| Formula | Symmetry | Theory | Net moment [μB per atom] |
|---|---|---|---|
| Zn₂Cr₂O₇ | Cm, #8 | r²SCAN+U | 0.2 |
| stannite-type Cu₂CoGeS₄ | - | r²SCAN | 0.0 |
| Eu2IrH5 | I4mm | r²SCAN | 1.8 |
| CrTi3S8 | R-3m | r²SCAN+rVV10 | 0.0 |
| C₈H₁₂CuN₆O₆ | P1̄, #2 | r²SCAN+rVV10 | 0.0 |
| Cs₂RhO₃ | Cmcm, #63 | r²SCAN+rVV10 | 0.0 |
| Mn₃Rh₁₃ | Amm2, #38 | r²SCAN | 0.0 |
| Sc₃NbMn₈ | P1, #1 | r²SCAN | 0.0 |
| RbPa₂Se₅ | Immm, #71 | r²SCAN+rVV10 | 0.0 |
| La3NiRh8 | R-3m | r²SCAN | 0.0 |
| LaCo3Ge2 | P63/mmc | r²SCAN | 0.0 |
| CoSi₆₄ | R3̄m, #166 | r²SCAN | 0.0 |